DFT results

Cu2InAlO4 in Pmma, neutral In interstitial, 32-atom cell by DFT-r2SCAN -> max. displacement of host atoms 2.011 Å
Sc2TeSe in P-6m2 by DFT-PBEsol -> Debye temperature from elastic constants 335.1 K
SrMg2PtGe in I4mm by DFT-r2SCAN -> ΔH_f -0.71 eV per atom
AcCuTeO6 in P312, (11-20) surface, 5.2 Å film by DFT-HSE06 -> net magnetization 0.00 Bohr magnetons per atom
arsenious oxide, Ge-for-As substitution (site 2 of 2) in a sheet, substitution level 1/8 by DFT-r2SCAN (remark: doubtful) -> EA 4.58 eV
Co2AlSi2 in P-3m1, Li-for-Co substitution, substitution level 1/12 by DFT-r2SCAN -> ΔE_sub 1.32 eV
Mg6In8Ga in R-3, neutral In vacancy (next to 1 Ga, 7 In and 5 Mg), 30-atom cell by DFT-r2SCAN -> DOS within ~0.4 eV of E_F 0.386 states/eV per atom
Zr3Ti2NbNi9 in Cm by BEEF-vdW (remark: doubtful: it includes the strain energy of another functional's geometry) -> ΔE_mix vs. Cm Ti2Nb4Ni9 and Cm Zr4Ti2Ni9 4.787 meV/atom
hexagonal gallium monotelluride, Sc-for-Te substitution, substitution level 1/16 by HSE06+D3(BJ) (remark: doubtful: it includes the strain energy of another functional's geometry) -> ΔE_sub 1.83 eV
HfPtPd2, slab model of the (100) surface, ~10 Å thick ({110} of the parent tetragonal lattice), outermost Pd replaced by Ni by DFT-PBEsol -> mean nearest-neighbor separation 2.649 Å, vertical height h between the lowest and highest atoms 7.646 Å, distance from a substituted site to the nearest host atom in the film 2.571 Å
IrNiO4 in P2/c by PET-OMat-S (machine-learned potential) -> G_H 75.80 GPa, E_VRH 194.1 GPa, isotropic Poisson ratio (VRH) 0.280, polycrystalline P-wave velocity 5.525 km/s, transverse elastic wave velocity in the polycrystal 3.052 km/s, Debye temperature from elastic constants 459.3 K
Pt6Ni2Al, slab model of the (001) surface, ~8 Å thick, indexed on the ordered crystal's axes, outermost Pt replaced by Ir by DFT-PBEsol -> E_vac − E_F 5.28 eV
Y6RhZn5(010) surface in Cmmm, 22.2 Å thin film by HISS -> DOS within ~0.2 eV of E_F 0.555 states/eV per atom
PtGe2 in Fm-3m, (311) surface, 9.0 Å film by MACE-MPA-0 (machine-learned potential) -> surface formation energy 1.00 J m-2
Fe6Al2B in P-62m, neutral antisite Al on the Fe sublattice (13-fold site), 27-site supercell, all Δμ = 0 relative to the elemental phases by DFT-PBEsol -> E_f 0.07 eV
ordered Sn0.5Ge0.25Si0.25(10-10) surface in P-3m1, 3.7-Å-thick slab passivated with hydrogen by DFT-r2SCAN -> centre-to-centre vertical distance between the film's highest and lowest atoms other than hydrogen 1.284 Å, d_min (non-H atoms only) 2.468 Å